Computed values

[rev-vdW-DF2] Pt3Te2Se4, sheet: ionization energy = 5.3 eV
[optB86b-vdW] PdNiInSb, (100) film, ~7 Å thick, indexed on the ordered crystal's axes, outermost In replaced by Au: density of states within about 0.2 eV of the Fermi level = 0.636 states/eV per atom